Computed values

rev-vdW-DF2 run on IrO(MeCp) adsorbed on Ir(100) (remark: an adsorbate's ring lies on the surface, and has nearly left its metal) finished: shortest bond from adsorbate Ir to surface Ir = 2.51 Å, shortest bond from adsorbate C to surface Ir = 2.12 Å, longest C-C bond length within the adsorbate = 1.52 Å, Ir-C bond length within the adsorbate = 2.10 Å, Ir-O bond length within the adsorbate = 1.74 Å